Within r2SCAN, Ca2AgZn3 (space group Cm) is found to have an elastic modulus c11 of 79.4 GPa, an elastic modulus c12 of 38.0 GPa, an elastic modulus c13 of 32.2 GPa, an elastic modulus c22 of 99.6 GPa, an elastic modulus c23 of 36.3 GPa and an elastic modulus c33 of 76.8 GPa.
Bi2LaO6 (space group P-31m) was studied in r2SCAN, where its ε′(633 nm) equals 4.7 and its optical dielectric constant (imaginary part, 633 nm) equals 0.03.
GaGeMn (space group I4/mmm) was studied in r2SCAN, where its electric field gradient V_zz at Mn equals 2.64 ×10²¹ V/m², its Mn-site field-gradient asymmetry parameter equals 0.25, its unsigned quadrupole coupling constant (QCC) of Mn equals 21.1 MHz, its Mn NQR frequency ν_NQR (highest line) equals 6.25 MHz, its electric field gradient V_zz at Ga equals -6.20 ×10²¹ V/m² and its Ga-site field-gradient asymmetry parameter equals 0.00.
Within r2SCAN, the 119Sn Mössbauer spectrum of La3Pd12Sn (space group P4/mmm) is found to have a Sn isomer shift relative to CaSnO3 or SnO2 of 1.75 mm/s, a quadrupole splitting ΔE_Q of Sn of 0.37 mm/s, an electric field gradient V_zz at Sn of -4.48 ×10²¹ V/m² and a Sn-site field-gradient asymmetry parameter of 0.00.
AgTi3 (space group P4/nmm) was studied in r2SCAN, where its Ti-3d N(E_F) per eV per Ti atom equals 1.09 and its Ag-4d N(E_F) per eV per Ag atom equals 0.045.
Within r2SCAN, monoclinic barium bismuthate (space group C2/m) is found to have a CBM effective mass of 0.25 m₀.
Within r²SCAN+rVV10, Ba2S6TiU (space group C2/m) is found to have a volume of 24.7 Å^3/atom.
KUI6 (space group C2/m) was studied in r²SCAN+rVV10, where its hole effective mass along b equals 0.72 m₀, its hole effective mass at 14° from the normal to the ab plane equals 1.6 m₀ and its hole effective mass m_h* at 14° from [100] equals 3.0 m₀.
C11H16Cl3N3OV (space group P21) was studied in r²SCAN+rVV10, where its m(V) equals 0.67 μ_B and its m(O) equals -0.12 μ_B.
Within r2SCAN, Ca3Cu2Ga2 (space group Pbcm) is found to have a distance between the nearest copper and gallium atoms of 2.52 Å, a distance between the nearest calcium and copper atoms of 2.96 Å and a distance between the nearest calcium and gallium atoms of 2.99 Å.
La2InSb (space group Cmcm) was studied in r²SCAN+rVV10, where its nearest-neighbour spacing d(In–In) equals 2.98 Å and its distance between the nearest lanthanum and antimony atoms equals 3.17 Å.
Within r2SCAN, CrMo14Nb (space group P4/mmm) is found to have a reflectance (λ = 450 nm) of 58 %, a reflectance (λ = 550 nm) of 61 %, a reflectance (λ = 633 nm) of 62 % and a reflectance (λ = 650 nm) of 62 %.
Al4Sr3Zn2 (space group P-6m2) was studied in r2SCAN, where its ε_2^inter(3 eV) equals 9.1 and its ε_2^inter(5 eV) equals 4.0.
Within r²SCAN+rVV10, AgScSnSe3 (space group Pnma) is found to have a distance between the nearest silver and selenium atoms of 2.57 Å, a distance between the nearest scandium and selenium atoms of 2.69 Å and a distance between the nearest tin and selenium atoms of 2.69 Å.
AlCl6Mn (space group C2) was studied in r²SCAN+U+rVV10, where its effective mass of holes at an angle of 11° to [101] equals 1.5 m₀, its hole effective mass along b equals 2.5 m₀ and its effective mass of holes at an angle of 12° to [10−1] equals 39 m₀.
Within r²SCAN+rVV10, ordered SnSe0.8S0.2 (space group C2/m) is found to have a distance between the nearest tin and sulfur atoms of 2.92 Å and a distance between the nearest tin and selenium atoms of 2.97 Å.